Calculated properties

| compound | symmetry | case | functional | result | experiment |
|---|---|---|---|---|---|
| In4AsP3 | I-42m, no. 121 | - | DFT (r2SCAN) | volumetric mass density 4.93 g/cm³; decomposition energy ΔEd (compound minus competing phases) 3 meV per atom; cohesive energy 3.21 eV per atom | - |
| CaLa2Ru6P6 | Immm | - | DFT (r2SCAN) | shear modulus G 67 GPa; Young's modulus 166 GPa | - |
| SrMg5Al2(001) surface | Immm, no. 71 | - | DFT (r2SCAN) | surface energy γ 0.79 J/m² | - |
| V2SiO5 | P-1, no. 2 | temperature: 300 | Boltzmann equation in r²SCAN | mean fractional phonon linewidth ⟨Γ/ω⟩ at T = 300 K from r²SCAN 0.9 %; ratio of coherence conductivity κc to total lattice thermal conductivity κL at 300 K (BTE with the r2SCAN functional) 3.85 % | - |
| CuSn2As3(110) surface | Cc, no. 9 | - | r²SCAN+rVV10 | surface energy γ 0.78 J/m² | - |
| CaLaCrMoO6(010) surface | Pc, no. 7 | - | DFT (r2SCAN) | VBM depth below vacuum 4.03 eV | - |
| Cs8NaAu6 | R-3 | (0001) surface | DFT (r2SCAN) | work function 1.50 eV | - |
| RhCu2Ga7 | P4/mnc | (102) surface | DFT (r2SCAN) | work function 4.33 eV | - |
| HfZrN2 | P63/mmc, no. 194 | - | DFT (r2SCAN) | volume 11.9 Å³ per atom | - |
| MgAl2SiN4 | I-42m | - | r²SCAN's bands fitted to HSE06's (with spin-orbit coupling) | Eg of the adopted band structure in HSE06 with spin-orbit interaction 4.49 eV | - |
| Sc2GeN | P63/mmc | - | DFT (r2SCAN) | formation energy from the elements -1.43 eV per atom | - |
| ZrF4 | P42/m | - | DFT (r2SCAN) | volumetric mass density 4.58 g/cm³; decomposition energy ΔEd (compound minus competing phases) -1165 meV per atom; cohesive energy 5.89 eV per atom | ZrF4 (C2/c): density = 4.6 g/cm³ (289 K), cohesive energy = 5.85 eV per atom (heats of formation) |